DFT results

We ran r2SCAN+rVV10 on a surface Al atom (bonded to 6 O, and to Al of the adsorbate; 3.1 Å below the adsorbate-free surface's top heavy atom) beside the adsorbed product of the step O-H* + (O)2AlEt* → (O)3Al* + C2H6 (earlier: AlEt3 monomer binds at O-H and loses Et as C2H6, then the grafted group loses Et as C2H6 to another O-H) on surface-hydroxylated (0001) α-Al2O3 (areal density of bridging OH = 15.3 nm⁻²) (surface coverage 0.73 nm⁻²) (remark: the product may have lower forms) and found that its shortest bond length Al-O is 1.87 Å, its longest bond length Al-O is 1.92 Å and its bond length Al-Al (to the adsorbate) is 2.68 Å.